PBE gives Ti2Ag in I4/mmm, No. 139 an average DOS within approximately ±0.2 eV of the Fermi level of 0.688 states/eV per atom and a mean Fermi speed of 3.391 10⁵ m/s.

LDA predicts that the (001) face of MnP-type NiGe (8.8 Å thick film) has an average DOS within approximately ±0.2 eV of the Fermi level of 0.515 states/eV per atom.

AM05 gives the (110) surface of rock-salt ZrN in Fm-3m (9.6 Å film) an average DOS within approximately ±0.2 eV of the Fermi level of 0.310 states/eV per atom.

LDA predicts that the (100) face of Ru3Ga in I4/mmm, No. 139 (5.6 Å thick film) has an average DOS within approximately ±0.2 eV of the Fermi level of 1.562 states/eV per atom.

PBE predicts that the (0001) face of TaGe2 in P6_222, No. 180 (4.5 Å thick film) has an average DOS within approximately ±0.2 eV of the Fermi level of 0.625 states/eV per atom.

PBE gives the (110) surface of GdZn in Pm-3m (7.7 Å film) (remark: doubtful) an average DOS within approximately ±0.2 eV of the Fermi level of 1.233 states/eV per atom and a spin polarisation near the Fermi level of -12.50 %.

PBEsol predicts that CaGa2 in P63/mmc has an average DOS within approximately ±0.2 eV of the Fermi level of 0.126 states/eV per atom.

PBE gives In2AlAsSb2 in P3m1, No. 156 an average DOS within approximately ±0.2 eV of the Fermi level of 0.052 states/eV per atom.

RPBE gives the (001) surface of rock-salt HfN in Fm-3m (4.5 Å film) an average DOS within approximately ±0.2 eV of the Fermi level of 0.430 states/eV per atom.

PBEsol predicts that the (100) face of La2Co2O3Se2 in I4/mmm, No. 139 (6.0 Å thick film) (remark: not the ground state) has an average DOS within approximately ±0.2 eV of the Fermi level of 0.475 states/eV per atom, a spin polarisation near the Fermi level of -48.59 % and a maximum site-projected spin moment of 1.921 Bohr magnetons.

rev-vdW-DF2 predicts that WSiC2 in R3m, No. 160 has an average DOS within approximately ±0.2 eV of the Fermi level of 0.391 states/eV per atom and a mean Fermi speed of 3.453 10⁵ m/s.

r2SCAN gives the (110) face of AgCoAl in I4mm, No. 107 (10.2 Å thick film) an average DOS within approximately ±0.2 eV of the Fermi level of 0.586 states/eV per atom.

PBE predicts that the (110) face of Nb3NiZn in I4mm, No. 107 (9.3 Å thick film) has an average DOS within approximately ±0.2 eV of the Fermi level of 0.873 states/eV per atom.

PBEsol gives Hf2ZrCN2 in P-3m1, No. 164 an average DOS within approximately ±0.2 eV of the Fermi level of 0.276 states/eV per atom.

LDA gives the (11-20) face of FePd in R-3m, No. 166 (8.0 Å thick film) an average DOS within approximately ±0.2 eV of the Fermi level of 0.896 states/eV per atom, a spin polarisation near the Fermi level of -61.46 % and a maximum site-projected spin moment of 2.957 Bohr magnetons.

r2SCAN gives EuSrO2 in P4/mmm, No. 123 (remark: doubtful) an average DOS within approximately ±0.2 eV of the Fermi level of 0.285 states/eV per atom and a spin polarisation near the Fermi level of 90.59 %.